interstitial oxygen in low-density amorphous InGaZnO4 (5.53 g/cm³), charge 0, as a peroxide ion, with O bonded to Ga at 1.86 Å, and O bonded to Zn at 2.12 Å, Zn at 2.14 Å, In at 2.22 Å by r²SCAN (remark: a learned potential made the glass) -> d(O–O) 1.491 angstrom, wavenumber of the highest harmonic normal mode of the defect in a frozen host 878 1/cm, average Bader charge of those O atoms -0.70 e
amorphous SiO2 surface bearing 4.1 OH groups per nm², diethyl disulfide adsorbed, surface cell area 1.45 nm² by rev-vdW-DF2//r2SCAN+rVV10 (remark: not checked against measurements; one patch of a glass that a learned potential made; the slab has a lower form) -> molecular E_ads, negative for exothermic adsorption -1.01 eV
bare Mo(110), reaction [C5H7O2]* + Mo(NMe2)4 → NMe2* + [C5H7O2]Mo(NMe2)3* (Mo(NMe2)4 = tetrakis(dimethylamido)molybdenum) at a full inhibitor layer of acetylacetone (enol) (bound by Hacac → C5H7O2* + ½ H2; 3.3 per nm²), 1.54 nm² cell, gas at 10 Pa by transition-state theory on r2SCAN+rVV10 (remark: not checked against measurements; from a constrained structure, not a true saddle; with estimated vibrations) -> lg(A/s⁻¹) for the forward reaction of the adsorbed reactant, T = 250 °C 9.4, decadic logarithm of the rate coefficient in s⁻¹ for reaction out of the adsorbed state at 250 °C -32.9
Ru (space group Fm-3m, #225), under [100] uniaxial tensile stress by r²SCAN (remark: past the first instability in r2SCAN) -> ε_trans (⊥ load, ⊥ [010]) at ε_axial = +22.5% -4.9 %, ε_trans (⊥ load, ⊥ [010]) at ε_axial = +25% -5.4 %, ε_trans (⊥ load, ⊥ [010]) at ε_axial = +27.5% -5.8 %, ε_trans (⊥ load, ⊥ [010]) at ε_axial = +30% -6.3 %
CO adsorbed on the fluorinated m-HfO2(-111) surface with a surface F density of 18.3 nm⁻², non-dissociative adsorption, θ = 0.76 nm⁻² by ωB97M-V//r2SCAN+rVV10 (remark: not checked against measurements; the surface is metastable, as it has a lower form) -> electronic adsorption energy ΔE_ads, exothermic negative -0.37 eV